Simulation summary

Formula, Space group, System, Functional, Result
CdCu2Se4Si, Pmn21, +2% axial strain in the [100] direction, HSE, lattice constant a 8.205 Å; length of lattice vector b 6.804 Å; unit-cell edge length c 6.571 Å; mass density 5.283 g/cm³; average distance from each atom to its closest neighbor 2.374 Å; shortest Si–neighbor distance in the first coordination shell 2.290 Å
CdSSe2TeZn3, P1, -0.8% axial strain in the [001] direction, r²SCAN, lattice constant a 5.843 Å; length of lattice vector b 5.849 Å; unit-cell edge length c 7.029 Å; mass density 5.286 g/cm³; average distance from each atom to its closest neighbor 2.442 Å; shortest Zn–neighbor distance in the first coordination shell 2.349 Å
BiMgZr, P4/nmm, -, r²SCAN, lattice constant a 4.404 Å; unit-cell edge length c 7.555 Å; mass density 7.354 g/cm³; average distance from each atom to its closest neighbor 3.022 Å; mean nearest-neighbour (NN) distance of magnesium for a coordination number of 9 3.146 Å
Ca2Cl5Rb, Immm, -, HSE, lattice constant a 4.275 Å; length of lattice vector b 7.020 Å; unit-cell edge length c 14.78 Å; mass density 2.568 g/cm³; average distance from each atom to its closest neighbor 2.869 Å; shortest Ca–neighbor distance in the first coordination shell 2.712 Å